We ran TASK on the oxygen vacancy complexed with nitrogen in the vicinity of the interface of amorphous Al<sub>2</sub>O<sub>3</sub> with bixbyite-type In<sub>2</sub>O<sub>3</sub>(001) (1.2 Å into the amorphous Al2O3 from interface 1) (remark: one site in one model; a metastable level in HSE06; the same calculation in HSE06 missed its lab check) and found that its E(+2/+1) − E<sub>V</sub> in bixbyite In<sub>2</sub>O<sub>3</sub> is 1.60 eV and its E(+1/0) − E<sub>V</sub> in bixbyite In<sub>2</sub>O<sub>3</sub> is 0.82 eV.